According to r²SCAN+rVV10, Ra$_{4}$PbSe$_{5}$ (I4) has a field gradient Vzz (Ra) of -5.56 ×10²¹ V/m², a field gradient's asymmetry (Ra) of 0.74, a field gradient Vzz (Pb) of -19.7 ×10²¹ V/m² and a field gradient's asymmetry (Pb) of 0.00.

According to r²SCAN+rVV10, RbDy$_{2}$Cl$_{7}$ (Pnma) has an electron mass (along b) of 0.90 m_e, an electron mass (along c) of 1.5 m_e and an electron mass (along a) of 3.4 m_e.

According to DFT (r2SCAN), Sr2Fe4GeP3 (Amm2) has a magnetic moment of 0.00 μB per atom.

According to DFT (r2SCAN), SrPb2NpO6 (R3) has a distance to the next valence band of its spin of 0.29 eV and a distance to the valence top of the other spin of 0.36 eV.